| Compound | Symmetry | Theory | G [GPa] | Young's modulus E [GPa] |
|---|---|---|---|---|
| strontium tin selenide (SrSn3Se4) | Pm | r²SCAN | 15 | 37 |